Calculated properties

BO₃PSr₃ [P6₃/mmc], Li_Sr center, 4f site at (1/3, 2/3, 0.6) | DD-RSH-CAM (remark: further charges may be stable) | acceptor level (0/-) above Ev 0.90 eV | acceptor level (0/-) below Ec 2.67 eV
ordered Hg₀.₄Cd₀.₄Zn₀.₂Te(1110) [I4̄m2], Hg₂Cd₂ZnTe₅-terminated, with Hg₂Cd₂ZnTe₅ beneath | r2SCAN+rVV10 | direction-averaged surface stress (tensile positive) 0.3 N/m
V6ZnAl5 [Immm], (011) surface, ending in half a plane of Zn over V | r²SCAN | work function 4.10 eV
zinc-blende ZnSe [F-43m], Br on Se's site, in the growth that favours it most | r2SCAN with HSE06 band edges | charge-state +1 formation energy (EF at the VB maximum) -1.03 eV | charge-state 0 formation energy (EF at the VB maximum) 1.37 eV